Calculated properties

Crystal	Symmetry	Method	Site moments (Cr) [μB]	Site moments (Se) [μB]	Site moments (S) [μB]
CrCs2Se2S	C2/c	r²SCAN+rVV10	2.07	-0.10	-0.07